Simulation summary

Formula, Symmetry, Theory, Result
Nb5Cu2Si, I4/mcm, r²SCAN, density 8.11 g/cm3; formation energy ΔEcp relative to the most competing phases 69 meV atom⁻¹; E_coh per atom 5.74 eV per atom; DOS at the Fermi level 0.90 per eV per atom
Ac₂Ge₂O₇, P2₁2₁2₁, HSE, theoretical smallest direct gap 5.44 eV; bandgap calculated with spin–orbit coupling (SOC) 5.35 eV